{"compound": "RbZn4As2P", "space_group": "P4/mmm", "method": "r²SCAN shifted to the HSE06 gap", "calculated onset above band gap [eV]": 1.26, "onset of direct absorption at 10 per μm [eV]": 2.81, "direct absorption at 589 nm [per μm]": 2.5, "efficiency of an ideal solar cell 0.5 μm thick by direct absorption [%]": 7.5}
{"compound": "C32H40N2S2", "space_group": "P-1", "method": "r²SCAN+rVV10 shifted to the HSE06 gap", "calculated onset above band gap [eV]": 0.00, "onset of direct absorption at 10 per μm [eV]": 2.43, "direct absorption at 589 nm [per μm]": 0.00, "efficiency of an ideal solar cell 0.5 μm thick by direct absorption [%]": 12.8}
{"compound": "KSbI₄", "space_group": "C2/m", "method": "r²SCAN shifted to the HSE06 gap with spin–orbit coupling", "calculated onset above band gap [eV]": 0.16, "onset of direct absorption at 10 per μm [eV]": 2.68, "direct absorption at 589 nm [per μm]": 2.4, "efficiency of an ideal solar cell 0.5 μm thick by direct absorption [%]": 21.6}
{"compound": "Rb₂CuVS₄", "space_group": "Fddd", "method": "r²SCAN+rVV10 shifted to the HSE06 gap", "calculated onset above band gap [eV]": 0.28, "onset of direct absorption at 10 per μm [eV]": 2.76, "direct absorption at 589 nm [per μm]": 0.00, "efficiency of an ideal solar cell 0.5 μm thick by direct absorption [%]": 9.3}
{"compound": "CsScInCl₆", "space_group": "P312", "method": "r²SCAN+rVV10 shifted to the HSE06 gap", "calculated onset above band gap [eV]": 0.14, "onset of direct absorption at 10 per μm [eV]": 1.09, "direct absorption at 589 nm [per μm]": 0.00, "efficiency of an ideal solar cell 0.5 μm thick by direct absorption [%]": 5.6}
{"compound": "Ag₇NbS₆", "space_group": "P1", "method": "r²SCAN shifted to the HSE06 gap", "calculated onset above band gap [eV]": 0.26, "onset of direct absorption at 10 per μm [eV]": 2.43, "direct absorption at 589 nm [per μm]": 1.8, "efficiency of an ideal solar cell 0.5 μm thick by direct absorption [%]": 19.0}
{"compound": "YPuO₂Te", "space_group": "I4mm", "method": "r²SCAN shifted to the HSE06 gap", "calculated onset above band gap [eV]": 0.40, "onset of direct absorption at 10 per μm [eV]": 2.52, "direct absorption at 589 nm [per μm]": 0.00, "efficiency of an ideal solar cell 0.5 μm thick by direct absorption [%]": 12.8}
{"compound": "CrTiO₄", "space_group": "P2/c", "method": "r²SCAN+U shifted to the HSE06 gap", "calculated onset above band gap [eV]": 0.15, "onset of direct absorption at 10 per μm [eV]": 1.77, "direct absorption at 589 nm [per μm]": 28, "efficiency of an ideal solar cell 0.5 μm thick by direct absorption [%]": 25.1}
{"compound": "AgHgI", "space_group": "Pm", "method": "r²SCAN+rVV10 shifted to the HSE06 gap", "calculated onset above band gap [eV]": 0.12, "onset of direct absorption at 10 per μm [eV]": 1.83, "direct absorption at 589 nm [per μm]": 18, "efficiency of an ideal solar cell 0.5 μm thick by direct absorption [%]": 27.1}
{"compound": "Hf2FePtSb2", "space_group": "I-42d", "method": "r²SCAN shifted to the HSE06 gap", "calculated onset above band gap [eV]": 0.41, "onset of direct absorption at 10 per μm [eV]": 2.22, "direct absorption at 589 nm [per μm]": 1.4, "efficiency of an ideal solar cell 0.5 μm thick by direct absorption [%]": 16.6}
{"compound": "RaHg₂F₈", "space_group": "I422", "method": "r²SCAN shifted to the HSE06 gap", "calculated onset above band gap [eV]": 0.03, "onset of direct absorption at 10 per μm [eV]": 2.39, "direct absorption at 589 nm [per μm]": 0.00, "efficiency of an ideal solar cell 0.5 μm thick by direct absorption [%]": 3.0}
{"compound": "TlNpMoO₆", "space_group": "P-31c", "method": "r²SCAN shifted to the HSE06 gap", "calculated onset above band gap [eV]": 0.25, "onset of direct absorption at 10 per μm [eV]": 4.16, "direct absorption at 589 nm [per μm]": 0.00, "efficiency of an ideal solar cell 0.5 μm thick by direct absorption [%]": 9.0}
{"compound": "CsBiMgTe3", "space_group": "P21/m", "method": "r²SCAN shifted to the HSE06 gap with spin–orbit coupling", "calculated onset above band gap [eV]": 0.16, "onset of direct absorption at 10 per μm [eV]": 1.64, "direct absorption at 589 nm [per μm]": 15, "efficiency of an ideal solar cell 0.5 μm thick by direct absorption [%]": 28.3}
{"compound": "ZrPoO", "space_group": "P4/nmm", "method": "r²SCAN+rVV10 shifted to the HSE06 gap", "calculated onset above band gap [eV]": 0.48, "onset of direct absorption at 10 per μm [eV]": 1.63, "direct absorption at 589 nm [per μm]": 23, "efficiency of an ideal solar cell 0.5 μm thick by direct absorption [%]": 17.8}
{"compound": "Fe₇Ti₃O₁₅", "space_group": "Cc", "method": "r²SCAN+U shifted to the HSE06 gap", "calculated onset above band gap [eV]": 0.20, "onset of direct absorption at 10 per μm [eV]": 2.68, "direct absorption at 589 nm [per μm]": 1.3, "efficiency of an ideal solar cell 0.5 μm thick by direct absorption [%]": 25.7}
{"compound": "C16H13NO5", "space_group": "P-1", "method": "r²SCAN+rVV10 shifted to the HSE06 gap", "calculated onset above band gap [eV]": 0.04, "onset of direct absorption at 10 per μm [eV]": 2.38, "direct absorption at 589 nm [per μm]": 0.00, "efficiency of an ideal solar cell 0.5 μm thick by direct absorption [%]": 14.3}
{"compound": "RhAs2O6", "space_group": "C2/m", "method": "r²SCAN shifted to the HSE06 gap", "calculated onset above band gap [eV]": 0.43, "onset of direct absorption at 10 per μm [eV]": 3.52, "direct absorption at 589 nm [per μm]": 0.00, "efficiency of an ideal solar cell 0.5 μm thick by direct absorption [%]": 7.7}
{"compound": "LiTl₂Pu₃O₁₂", "space_group": "R-3m", "method": "r²SCAN shifted to the HSE06 gap", "calculated onset above band gap [eV]": 0.40, "onset of direct absorption at 10 per μm [eV]": 2.94, "direct absorption at 589 nm [per μm]": 0.00, "efficiency of an ideal solar cell 0.5 μm thick by direct absorption [%]": 7.8}
{"compound": "V₃OI₇", "space_group": "P3m1", "method": "r²SCAN+U+rVV10 shifted to the HSE06 gap", "calculated onset above band gap [eV]": 0.00, "onset of direct absorption at 10 per μm [eV]": 1.32, "direct absorption at 589 nm [per μm]": 9.3, "efficiency of an ideal solar cell 0.5 μm thick by direct absorption [%]": 32.9}
{"compound": "EuCu₂SiS₄", "space_group": "I-42m", "method": "r²SCAN shifted to the HSE06 gap", "calculated onset above band gap [eV]": 0.40, "onset of direct absorption at 10 per μm [eV]": 2.91, "direct absorption at 589 nm [per μm]": 0.00, "efficiency of an ideal solar cell 0.5 μm thick by direct absorption [%]": 12.4}
{"compound": "Sm₂FeN₃", "space_group": "Immm", "method": "r²SCAN shifted to the HSE06 gap", "remark": "4f levels left out", "calculated onset above band gap [eV]": 0.09, "onset of direct absorption at 10 per μm [eV]": 1.52, "direct absorption at 589 nm [per μm]": 35, "efficiency of an ideal solar cell 0.5 μm thick by direct absorption [%]": 31.0}
{"compound": "CsCuPuS₃", "space_group": "Cmcm", "method": "r²SCAN+rVV10 shifted to the HSE06 gap", "calculated onset above band gap [eV]": 0.48, "onset of direct absorption at 10 per μm [eV]": 1.85}
{"compound": "Rb2PtSb2", "space_group": "Cmcm", "method": "r²SCAN+rVV10 shifted to the HSE06 gap", "calculated onset above band gap [eV]": 0.08, "onset of direct absorption at 10 per μm [eV]": 1.34, "direct absorption at 589 nm [per μm]": 36, "efficiency of an ideal solar cell 0.5 μm thick by direct absorption [%]": 30.5}
{"compound": "Rb₃Sr₂RhO₆", "space_group": "C2/m", "method": "r²SCAN shifted to the HSE06 gap", "calculated onset above band gap [eV]": 0.06, "onset of direct absorption at 10 per μm [eV]": 1.72, "direct absorption at 589 nm [per μm]": 0.00, "efficiency of an ideal solar cell 0.5 μm thick by direct absorption [%]": 16.8}